Computed values

non-spin-polarized r2SCAN+rVV10//rev-vdW-DF2 in VASP predicts that the reaction Al(MeCp)Cl2* → AlCl2* + (MeCp)* on D023-ZrAl3(110) (remark: the same calculation in rev-vdW-DF2 missed its lab check; these minima needn't be the lowest) has a forward activation energy from the local minimum immediately preceding the transition state of 0.117 eV and a reverse Ea from the product-side minimum next to the TS of 0.085 eV.